Calculated properties

## ordered SnS0.5Se1.5 (space group P-1, triclinic), sheet, layer number N = 1
SCAN+rVV10 results
remark: doubtful: it includes the strain energy of another functional's geometry
formation energy from the elements: -0.33 eV atom⁻¹

## BaAg2Bi2 (space group P4/nmm, tetragonal)
r²SCAN results
formation energy from the elements: -0.47 eV atom⁻¹

## thortveitite-type cadmium pyrovanadate
r²SCAN+D3(BJ) results
formation energy from the elements: -2.16 eV atom⁻¹

## ordered W0.4Mo0.6Se2 (space group Cm, monoclinic), sheet, layer number N = 1
rVV10 results
formation energy from the elements: -0.45 eV atom⁻¹